DFT results

With LDA, we obtain for Ni$_{2}$Fe$_{2}$CoPd$_{2}$ (Pm, #6) a D(E) averaged from about 0.4 eV below to about 0.4 eV above E$_{F}$ of 1.175 states/eV per atom, a spin polarisation in the vicinity of the Fermi level of -54.93 % and a maximum local spin moment of 2.704 Bohr magnetons.